- cubic Lu3Cu3Sb4 (I-43d): DFT (r2SCAN) formation energy -0.71 eV/atom
- tetragonal dimanganese silicate (Mn2SiO4) (I-42m): DFT (r2SCAN) formation energy -2.40 eV/atom; vs measured: Mn2SiO4 (tephroite, Pnma): formation enthalpy -1678.5 kJ/mol (298 K)
- RbAlGe2O6 (C2/m): DFT (r2SCAN) formation energy -2.23 eV/atom
- cubic Rh2Si (Fm-3m): DFT (PBE) formation energy -0.68 eV/atom